With DFT-LDA, we obtain for In3GaP4 (Amm2) (+1.5% biaxial strain in the (001) plane, other dimensions held) an electron effective mass of 0.04 m0.